Computed values

TASK predicts that an N dangling bond (backed by three Ga) with S in place of the N near the interface of Si3N4 on the polar faces of GaN (1.0 Å into the GaN from interface 2, the N face, (000-1), of GaN against Si3N4) (remark: one site in one model; shallow levels aren't counted; the carrier is trapped on other atoms nearby) has a lowest-energy charge state with the Fermi level at the GaN valence band edge of 2 e and a stable defect charge state at E_F = E_C of GaN of 0.00 e. harmonic transition-state theory on optB88-vdW//rev-vdW-DF2 predicts that the reaction Ir(C2H4)2(Cp)* → Ir(C2H4)(Cp)* + C2H4* on Ir(211) precovered with 4.4 CO per nm² (slab area 1.82 × 10⁻¹⁴ cm² per cell) (remark: the same calculation in rev-vdW-DF2 missed its lab check on clean surfaces' barriers; the barrier may be far too high, as the path may not begin at the reactant's lowest pose; any barrier to entering the layer is left out) has a log10 γ (reaction probability per gas-phase collision with the surface, no blocking by the layer, 300 °C) of 0.0. r2SCAN+rVV10 predicts that S-substituted polar orthorhombic HfO₂ (Pca2_1) with S on 3.12% of the anion sites (no applied stress or strain, modeled with a Hf₃₂O₆₂S₂ cell) (remark: not checked against measurements) has an average ion-clamped dielectric constant ε_∞ of 4.93. r2SCAN+rVV10 gives a wurtzite GaN (0001) slab model (space group P63mc, 7 cation layers, no substrate) (2×2 lateral cell of 35 Å², positive face decorated with OH⁻ and negative face with H⁺, 3 per face per cell) (remark: not checked against measurements) a surface energy σ (mean of both faces, relative to the crystal and free H2O at 0 K) of 0.3 J m⁻², an excess energy over bulk wurtzite (space group P63mc) and isolated H₂O at 0 K of 50.0 meV per cation and a ΔE per surface charge pair added by H₂O uptake, vs. the bare slab (negative if favorable) of -4.699 eV. HSE06 on r2SCAN geometries predicts that cobalt interstitial in amorphous AlN (defect charge +2, E_F at mid-gap, mean over cells (lowest-energy site in each)) (remark: not checked against measurements; a learned potential made the glass) has a solution energy relative to a free Co atom of -1.84 eV. r2SCAN ΔSCF on r2SCAN+rVV10 geometries gives an N atom (in C4H12N2Ti; bonded to 2 C and Ti) of the adsorbed product of the step Ti(NMe2)3* → Ti(NMe2)2* + NMe2* (earlier: Ti(NMe2)4 dissociates at its bond to NMe2) on pristine Mo(110) (surface coverage 0.89 nm⁻²) (remark: its lab check passed, but had no case like this; the product may have lower forms; the hole is probably overscreened in this small cell) a binding energy of the N 1s photoemission line (zero at the Fermi level, calibrated using one measured line) of 397.90 eV. DD-PBE0 on HSE06 geometries gives a vanadium atom occupying a Si lattice site paired with a Mg atom occupying a Si lattice site in 4H-SiC (P6₃mc, #186) (4H polytype, charge -2, spin 1/2, on the quasi-cubic site of Si and the quasi-cubic site of Si, about C1 symmetry, nucleus: Si with 4 C at 1.82 to 1.90 Å, 3.05 Å from the atom with the most spin) (remark: the isotropic part lacks core polarization) an isotropic hyperfine interaction with the ²⁹Si nucleus of -31.0 MHz and a silicon-29 dipolar hyperfine coupling constant (A∥ − A_iso)/2 of -1.34 MHz. HSE06 gives a Zr atom occupying an In lattice site paired with a Zn atom occupying an In lattice site (ZrIn–ZnIn) in bixbyite In₂O₃ (Ia-3, #206) (charge +1, spin 1/2, on the In site with 6 O at a mean 2.19 Å and the In site with 6 O at a mean 2.19 Å, about C1 symmetry, nucleus: O with 3 In at 2.17 to 2.27 Å, with the most spin) a ¹⁷O A-tensor eigenvalue of smallest magnitude of 75.5 MHz, a principal component of A(¹⁷O) with the second-largest magnitude of 76.1 MHz, a ¹⁷O principal hyperfine coupling constant (largest in magnitude) of -294 MHz and an A_iso^core(¹⁷O) of 107 MHz. RPBE on rescaled r2SCAN geometries gives a freestanding 1.42 nm (100) film of Mo₃Al (Pm-3n, #223) (11 atomic planes, Al/Mo termination top and bottom, 300 K, I ∥ less conductive in-plane <100> axis) (remark: not checked against measurements) a ballistic conductance per unit width of 9.63 G₀/nm, an area-normalized ballistic conductance of 0.520 ×10¹⁵ S/m², a ballistic conductance per unit area relative to bulk of 0.923 and a σ/σ_bulk in the constant relaxation time approximation with τ = τ_bulk of 0.723. r²SCAN predicts that Hf on Al's site next to a vacancy of Al in α-Al2O3 (R-3c) (charge -2) has a QTAIM charge of a single Al atom 5.0 Å away from the defect centre of 2.52 e. r²SCAN gives vanadium diffusion via vacancies in TiB₂ (P6/mmm, #191) (replacing titanium, with a titanium-site vacancy as its partner) a QTAIM charge of V in the ground-state configuration of 1.33 e, a magnetic moment of V in the lowest-energy state of 0 μB, a relaxation volume Ω_rel of the lowest-energy state of -4.4 Å³, a shortest V–B interatomic distance in the most stable configuration of 2.34 Å and a shortest V–Ti interatomic distance in the most stable configuration of 3.01 Å. r²SCAN predicts that an O atom (bonded to 3 In and 1 Zn; 3.92 Å from the defect) at an O vacancy holding two H (charge 0; as two H on metals; the missing O was bonded to 4 In; nearest metals In at 2.1 Å, In at 2.3 Å, In at 2.4 Å, In at 2.8 Å and Zn at 3.7 Å) in amorphous indium-zinc oxide (2:1 In:Zn) (remark: such values missed their lab check; a learned potential made the glass; the sign means little, as η is near 1) has a ¹⁷O C_Q of -3.18 MHz and a quadrupolar asymmetry of 1. PBEsol on HSE06 geometries gives a N atom occupying an O lattice site paired with a Mg atom occupying a Hf lattice site (NO–MgHf) in o-HfO₂ (Pca2₁, #29) (charge +2, spin 1/2, on the O site with 3 Hf at a mean 2.10 Å, about C1 symmetry, nucleus: O with 1 N at 1.34 Å, 1 Mg at 2.09 Å and 2 Hf at 2.39 to 2.83 Å, 1.34 Å from the atom with the most spin) (remark: the electron may be partly the host's own) an isotropic hyperfine parameter a for ¹⁷O of -10.1 MHz, a ¹⁷O dipolar hyperfine coupling T (A∥ = a_iso + 2T) of -35.1 MHz, a ¹⁷O quadrupole coupling constant of -11.4 MHz and an atomic spin population (Voronoi partitioning) of 0.203 electrons. PBEsol gives the Al-terminated θ-CuAl2(110) / 7 atomic planes of Ti-terminated rock-salt TiN(111) / Al-terminated θ-CuAl2(110) junction (bottom-to-top order, 7:19:7 commensurate interface supercell (surface cells per layer), max. strain 1.8%, layer-to-layer twist of close-packed rows 10°, then 10°) (remark: the same calculation in r2SCAN missed its lab check; an idealized interface; a lead's crystal is distorted beside the interface) a W_adh (lower CuAl₂/TiN interface) of 3.26 J m⁻². binary-encounter-Bethe (BEB) theory on G0W0 levels//ωB97X-D3(BJ) gives gaseous SiI(OMe)3 (name: iodotrimethoxysilane) (remark: not checked against measurements) a total electron impact ionisation cross-section at 70 eV of 21.9 Å², a total electron impact ionisation cross-section at 100 eV of 21.3 Å², a total electron impact ionisation cross-section at 200 eV of 17.0 Å², a total electron impact ionisation cross-section at 500 eV of 10.0 Å² and a total electron impact ionisation cross-section at 1000 eV of 6.08 Å². r²SCAN gives an O atom (bonded to 2 In and 1 Ga; to 3 In and 1 Ga without the defect; 2.63 Å from the defect) at an O vacancy (charge +2; the missing O was bonded to 2 In, 1 Ga and 1 Zn; nearest metals Zn at 2.3 Å, Ga at 2.3 Å, In at 2.4 Å, In at 2.4 Å and Zn at 3.7 Å) in melt-quenched amorphous InGaZnO₄ (quench rate 3 K/ps) (remark: such values missed their lab check; a learned potential made the glass) a ¹⁷O C_Q of 3.50 MHz and a quadrupolar asymmetry of 0.07. r2SCAN+rVV10 gives initially bare Rh(111), after adsorbing 12.1 S per nm² (0.75 nm² cell) (remark: a rebuilt layer, which a real surface needn't reach; from a provisional projection; r2SCAN+rVV10's magnetism here may be an artefact) a mean ICOHP before the modification step for the back bonds to rhodium that remain intact, at a lifted surface rhodium atom bonded to 4 of the added sulfur atoms of -1.31 eV and a mean ICOHP of unbroken backbonds to Rh after surface modification (lifted surface Rh bound to 4 of the added S atoms) of -0.50 eV. r2SCAN+rVV10 gives the 8-formula-unit SrZrO₃ perovskite supercell with 1 Sc substituted for Zr and 1 F for O (lowest-energy config. found, stress σ = 0, s.g. P1) (remark: not checked against measurements) a calculated energy band gap of 4.2 eV. r²SCAN gives BAs:O (F-43m, N_O = 5.7×10²⁰ cm⁻³, 1.56% of As sites) (neutral dopants in a periodic supercell, undoped r2SCAN lattice parameters, C_2v site symmetry, without SOC) (remark: not checked against measurements; another form is close in energy, and other methods may prefer it; the conduction band edge is ill-defined) a change in energy on doping of the lowest minority-spin level arising from the splitting of the conduction band edge of -0.242 eV, a spectral wt. (lowest CB-edge sublevel, minority spin) of 28 %, a doping-induced shift of the second-lowest level of the split conduction band edge (minority spin) of 0.044 eV, a share of the conduction-band-edge spectral weight in its second-lowest split component (minority spin) of 27 %, a shift on doping of the third-lowest level of the split conduction band edge (minority spin) of 0.216 eV and a share of spectral weight in the third-lowest sublevel of the split CBM, minority spin of 41 %. DD-PBE0 on HSE06 geometries gives a N atom occupying an O lattice site paired with a Cu atom occupying a Zn lattice site (NO–CuZn) in wurtzite ZnO (P6₃mc, #186) (q = -1, S = 1/2, approximately C_3v symmetry) a net spin magnetization summed over all Cu sites of 0.68 electrons, a net spin magnetization summed over all N sites of 0.19 electrons, a net spin magnetization summed over all O sites of 0.10 electrons and a net spin magnetization summed over all Zn sites of 0.03 electrons. r2SCAN+rVV10 gives a single Co adatom on Ta(110) with 0.25 ML Ru substituted into the top layer (remark: the added element's arrangement is assumed) an energy change on exchange with a surface atom of 0.582 eV. RPBE ΔSCF on r2SCAN+rVV10 geometries gives a surface Co atom (bonded to 9 Co, and to Cl of the adsorbate; 0.1 Å above the adsorbate-free surface's top heavy atom; one of 4 alike) beside intact adsorbed ZrCl4 on pristine Co(0001) (surface coverage 1.19 nm⁻²) (remark: its lab check passed, but had no case like this; about the mean of a spin-split line) a cobalt 2p3/2 core-electron binding energy shift (ΔCEBE) from the same level in the substrate of -0.21 eV. r2SCAN on HSE06 geometries predicts that a Li atom occupying an Al lattice site paired with a C atom occupying a N lattice site (LiAl–CN) in wurtzite AlN (P6₃mc, #186) (charge -2, spin 1/2, about C3v symmetry, nucleus: Al with 4 N at 1.90 to 1.94 Å, 2.8 Å from the atom with the most spin) has a ²⁷Al C_Q of 5.16 MHz and an atomic spin population (Voronoi partitioning) of 0.009 electrons. HSE06 gives a N atom occupying an O lattice site paired with a Li atom occupying a Ga lattice site (NO–LiGa) in β-Ga₂O₃ (charge 0, spin 1/2, on the O site with 3 Ga at a mean 1.91 Å and the Ga site with 6 O at a mean 2.00 Å, about C1 symmetry, nucleus: Ga with 4 O at 1.80 to 1.96 Å, 2.78 Å from the atom with the most spin) (remark: the isotropic part lacks core polarization) an A_iso(⁶⁹Ga) of -11.3 MHz and an axial hyperfine coupling constant b of ⁶⁹Ga (with A∥ = a + 2b) of 1.03 MHz. PBEsol gives a Na monomer on Pt(111) (remark: the same calculation in r2SCAN+rVV10 missed its lab check on metal adatoms) an atomic adsorption energy with respect to the isolated atom (negative means binding) of -3.023 eV. CCSD(T) with measured sublimation enthalpies and rev-vdW-DF2's formation energy of the solid predicts that the reaction 3 Al(C2H5)3(g) + 2 Ni(CO)4(g) → Ni2Al3(s) + 9 C2H4(g) + 8 CO(g) + 9/2 H2(g) has a ΔH_298K for the reaction of 7.43 eV. HSE06 gives an Ir atom occupying a Ga lattice site (IrGa) in zinc-blende GaAs (charge 0, spin 1, about Cs symmetry, nucleus: As with 1 Ir at 2.41 Å and 3 Ga at 2.46 to 2.47 Å, 2.41 Å from the atom with the most spin) (remark: the ground state is unsure; the isotropic part lacks core polarization; in a test radical the isotropic part was over 25% off the all-electron value) a ⁷⁵As hyperfine principal component A_1 (ordered by increasing magnitude) of 88.6 MHz, a ⁷⁵As principal hyperfine coupling constant of intermediate magnitude of 94.6 MHz and a ⁷⁵As A-tensor principal value A_3 (ordered by increasing magnitude) of 146 MHz. LAK with a full core hole on r2SCAN geometries predicts that an O atom (neighbours Ga at 1.87 Å (which has 4 O), Ga at 1.91 Å (4 O), Ga at 1.93 Å (4 O); 1.81 Å from the defect) at an O vacancy (charge +2; the missing O was bonded to 2 Ga and 2 Zn; nearest metals Ga at 2.2 Å, Ga at 2.4 Å, Zn at 2.5 Å, Zn at 2.7 Å and Ga at 3.0 Å) in amorphous gallium-zinc oxide (5:1 Ga:Zn) (spectral broadening 1 eV, measured ZnO peak used as the energy calibration standard) (remark: not checked against measurements; a learned potential made the glass; includes a lasting rearrangement of the glass) has an O K-edge σ_abs at peak 1 of 2 of 1.54 Mb and a maximum cross-section σ_max of O K-edge absorption peak 2 of 2 of 0.91 Mb. HSE06 ΔSCF on r2SCAN geometries predicts that a Ti atom occupying a Mo lattice site paired with a F atom occupying a S lattice site (TiMo–FS) in molybdenite (MoS₂) (P6₃/mmc, #194) (2H polytype, at the measured lattice, charge -1, atom: Ti with 1 F at 2.17 Å and 5 S at 2.39 to 2.40 Å, part of the defect) (remark: such values missed their lab check, which had only other elements) has a Ti 2p core-level binding energy shift relative to substitutional Ti on the Mo site in charge state -2 of 0.74 eV. PBEsol (partly with r2SCAN force constants) + T-matrix and Boltzmann transport predicts that an Ir atom occupying a Si lattice site (IrSi) in beta-Si₃N₄ (+1 charge state, excluding phonon scattering by free carriers, isotropic average) (remark: the same calculation in r2SCAN missed its lab check on dopants that give free carriers; the defect's scattering is probably a little low; this method makes the pure crystal's conductivity far too high; a defect's relative effect may be much too large) has a n_defect for a 10% reduction in κ_L at 300 K of 1.5e+18 cm⁻³ and a n_defect for a 50% reduction in κ_L at 300 K of 2.7e+19 cm⁻³. PBEsol on HSE06 geometries gives a Na atom occupying a Mg lattice site paired with a N atom occupying an O lattice site (NaMg–NO) in periclase (MgO) (charge +3, spin 1/2, about C1 symmetry, nucleus: N with 2 O at 1.36 to 1.37 Å, 3 Mg at 1.96 to 2.35 Å and 1 Na at 2.31 Å, part of the defect and with the most spin) an isotropic part of the nitrogen-14 hyperfine tensor of 22.4 MHz, a ¹⁴N dipolar HFCC A_dip (A∥ = A_iso + 2A_dip) of 31.0 MHz, a C_Q(¹⁴N) of 5.08 MHz and an atomic spin population (Voronoi partitioning) of 0.484 electrons. r²SCAN gives interstitial N in monoclinic ZrO2 (P21/c) (net spin 0 μB at charge +5 and 1 μB at charge +4, in a metastable form at charge +5) (remark: one charge is never the lowest (negative U); an unsure charge correction; one charge would lose its carrier to a band; the host itself traps this carrier about as well; this method missed its lab check) an E(+5/+4) - E_VBM of -0.29 eV and an E_CBM - E(+5/+4) of 4.44 eV.